Simulation summary

Task: estimate the HSE06 result for Ca₃SnSe₄ (P4/mmm).
Answer: computed VBM–CBM gap 0.70 eV

Task: estimate the Boltzmann equation in the hybrid HSE06 result for CdAl₄As₄Se (R3m).
Answer: highest-to-lowest directional ratio of lattice thermal conductivity κl at room temperature obtained by solving the BTE with HSE06 3.64, phonon thermal conductivity κph in the direction where it is lowest, from the Boltzmann equation with HSE06 at room temperature 5.89 W/(m K), HSE06 average phonon linewidth-to-frequency ratio at room temperature 0.6 % and mean phonon thermal conductivity at room temperature from Boltzmann transport with the HSE06 hybrid functional 16.27 W/(m K)

Task: estimate the r2SCAN result for orthorhombic ZnSiN₂ (remark: without LO-TO splitting).
Answer: highest optical phonon frequency at Γ 946 cm⁻¹

Task: estimate the r2SCAN result for AgAlTeS (I2₁2₁2₁).
Answer: formation energy per atom -0.64 eV per atom

Task: estimate the DD-RSH-CAM with spin-orbit coupling result for Cu₂MgGeSe₄ (I4̄2m).
Answer: computed VBM–CBM gap 1.61 eV

Q: What does r2SCAN+rVV10 give for CoSeO4·H2O (C2/c)?
A: The density is 3.91 g/cm3, the energy above the convex hull of competing phases is 20 meV per atom and the cohesive energy per atom is 3.96 eV per atom.

Task: estimate the Meep, on r2SCAN result for BaTaS₃ (P6₃/mmc).
Answer: polarization extinction ratio (PER) of the wire grid at 365 nm 13.6 dB and wire grid polarizer transmission (365 nm) 70 %

Task: estimate the r2SCAN+rVV10 result for BaCaZn (P4/nmm).
Answer: shear modulus 11 GPa and Young modulus 27 GPa

Q: What does r2SCAN give for the CaPdIn₄(112) surface (Cmcm)?
A: The surface energy per unit area is 0.72 J/m2.

Task: estimate the HSE06 result for Mg₂HgZnS₄ (I4̄2m).
Answer: formation energy per atom -1.08 eV per atom

Q: What does r2SCAN give for the cubic NiAs₂(100) surface (treated as non-magnetic)?
A: The surface energy per unit area is 0.84 J/m2.

Q: What does r2SCAN+rVV10 give for Er₆Ga₂Al (Immm)?
A: The shear modulus is 44 GPa and the Young modulus is 106 GPa.

Task: estimate the r2SCAN+rVV10 result for Hg₅Ga₂S₈ (I4̄m2).
Answer: cell volume per atom 23.8 Å3/atom

Q: What does HSE06 give for Y₂O₂Te (C2/c)?
A: The net spin moment is 0.00 μB per atom.

Task: estimate the r2SCAN result for the (001) surface of Y4Mg3Ir2 (P2/m).
Answer: E_vac − EF 3.28 eV

Task: estimate the r2SCAN+U with the gap of HSE06, with independent particles result for Co₂FeO₄ (Imma).
Answer: optical constant k of the film at 365 nm 0.20 and film refractive index at 365 nm 2.93

Task: estimate the Meep, on r2SCAN with the gap of HSE06 result for Ba₂Zn₂As₃ (C2/m).
Answer: polarization extinction ratio (PER) of the wire grid at 193 nm 16.8 dB and wire grid polarizer transmission (193 nm) 29 %

Q: What does Boltzmann equation in r2SCAN, with Li's mass set to 28 give for LiY₂AlO (P4/mmm) (temperature: 300, mass of: Li, mass: 28.0)?
A: The average phonon linewidth-to-frequency ratio at room temperature from the r2SCAN Boltzmann transport equation with the mass of one element modified is 1.60 %, the wave-like tunneling fraction of the lattice thermal conductivity at room temperature from the Boltzmann transport equation in r2SCAN with the mass of one element altered is 1.66 %, the 4-phonon to total scattering rate ratio τ_4ph⁻¹/τ_tot⁻¹ for heat-carrying modes with one element's mass rescaled (phonon BTE, r2SCAN, 300 K) is 7.7 % and the mean free path above which phonons carry half of the heat at room temperature (Boltzmann transport equation, r²SCAN, altered mass for one element) is 31.4 nm.

Q: What does PBEsol give for antiperovskite Er₃TlC (Pm3̄m)?
A: The shear modulus is 73 GPa and the Young modulus is 173 GPa.

Task: estimate the r2SCAN+U+rVV10 result for RbMnBr3 (P63cm).
Answer: compression modulus 19 GPa

Q: What does HSE06 give for LaHo₃S₆ (P2₁/m) (remark: 4f levels left out)?
A: The computed minimum direct energy gap is 1.82 eV and the computed band gap with SOC is 1.80 eV.

Task: estimate the r2SCAN's bands fitted to HSE06's (with spin-orbit coupling) result for ScRhTe (F-43m).
Answer: HSE06+SOC band gap of the bands used 0.91 eV

Task: estimate the LDA result for SrCa2Zn4 (Immm).
Answer: density 4.34 g/cm3, energy above the convex hull of competing phases 45 meV per atom and density of states at the Fermi level 0.85 per eV per atom

Q: What does PBEsol with the coupling to phonons give for LaPd₅ (P6/mmm)?
A: The Sommerfeld coefficient is 21.49 mJ/(mol K²).

Q: What does r2SCAN+U give for CaNb₄VO₁₂ (P1)?
A: The net spin moment is 0.00 μB per atom.

Q: What does r2SCAN, from the Fermi surface give for Zr2Nb2Rh (I4/mmm)?
A: The direction-averaged plasma frequency is 4.58 eV.

Task: estimate the r2SCAN+rVV10 result for LiSr₃Cd (Cmcm).
Answer: ratio of the second-largest to the largest principal plasma energy 1, flat-surface absorptance averaged over the solar spectrum 35 %, T_vis (daylight, 10 nm thick film) 63 %, Q_LSP (−ε′/ε″) at 633 nm 1.38, reflectance (633 nm) 67 % and polarization contrast in reflectance at 633 nm 4 points

Task: estimate the r2SCAN, from the optical spectrum result for Mg₃Ag₆Zn (P2₁/m).
Answer: plasma frequency ωp of the free electrons 7.07 eV

Q: What does r2SCAN with independent particles and HSE06's gap, at 589 nm give for Ba₂Sr₂CaTi₅O₁₅ (Pm)?
A: The birefringence at 589 nm (if below the direct band gap) is 0.054 and the refractive index n at 589 nm (below the direct band gap) is 2.26.

Q: What does PBEsol give for InGaBi₂ (P4̄m2)?
A: The density is 9.09 g/cm3, the energy above the convex hull of competing phases is 35 meV per atom and the density of states at the Fermi level is 0.21 per eV per atom.

Task: estimate the HSE06 result for In₄As₃P (Pmm2).
Answer: computed minimum direct energy gap 0.64 eV

Q: What does HSE06 give for Sr3(BO3)2 (R-3c)?
A: The computed minimum direct energy gap is 6.22 eV, the density is 4.22 g/cm3 and the energy above the convex hull of competing phases is -72 meV per atom.